DFT results

Compound	System	Method	Remark	Vertical level above valence band of amorphous In3GaZn2O8 (charge +2 to +3) [eV]	Relaxation energy after the vertical transition (charge +2 to +3) [eV]	Mass-weighted displacement ΔQ between the charge states (+3/+2) [amu^½ Å]
nitrogen on the oxygen site near the interface of a-HfO2 on a-In3GaZn2O8	distance to interface 1 = 0.5 Å, in a-In3GaZn2O8, nearest neighbors 1 × Ga, 1 × Hf, 1 × Zn	HSE	one site in one model; a metastable level; the glass itself may hold the carrier; includes a wider rearrangement of the stack; not converged with the cell's size; this method missed its lab check; includes rebonding	-0.12	1.77	31.0